Computed values

We ran DFT (r2SCAN) on SrZnAsH in P3m1 and found that its nearest-neighbour Zn–H distance is 1.71 Å, its nearest-neighbour Sr–H distance is 2.47 Å and its nearest-neighbour Zn–As distance is 2.49 Å.
When ordered Ba$_{1.5}$Sr$_{0.5}$Zn in P4/mmm is calculated with DFT (r2SCAN), the nearest-neighbour Ba–Zn distance is 3.48 Å and the nearest-neighbour Sr–Sr distance is 4.14 Å.
When In$_{5}$S$_{5}$Br in Pmn2$_{1}$ is calculated with DFT (r2SCAN), the nearest-neighbour In–S distance is 2.55 Å and the nearest-neighbour In–Br distance is 2.89 Å.
When MnZr$_{4}$Se$_{8}$ in C2/m is calculated with DFT (r2SCAN), the nearest-neighbour Mn–Se distance is 2.67 Å and the nearest-neighbour Zr–Se distance is 2.67 Å.
We ran DFT (r2SCAN) on PdPt$_{2}$Zn in P2$_{1}$/m and found that its nearest-neighbour Pd–Zn distance is 2.65 Å, its nearest-neighbour Pt–Zn distance is 2.66 Å and its nearest-neighbour Pt–Pt distance is 2.71 Å.
When Y$_{8}$Si$_{3}$PTe$_{4}$ in R$\bar{3}$m is calculated with r²SCAN+rVV10, the nearest-neighbour Y–P distance is 2.86 Å, the nearest-neighbour Y–Si distance is 2.86 Å and the nearest-neighbour Y–Te distance is 3.13 Å.
We ran DFT (r2SCAN) on Y$_{2}$HfIr$_{2}$In$_{3}$ in Amm2 and found that its nearest-neighbour Hf–Ir distance is 2.71 Å, its nearest-neighbour Ir–In distance is 2.90 Å and its nearest-neighbour Y–Ir distance is 2.95 Å.
We ran DFT (r2SCAN) on Sc$_{4}$ZrCu in P4/mmm and found that its nearest-neighbour Sc–Cu distance is 2.78 Å and its nearest-neighbour Sc–Zr distance is 3.20 Å.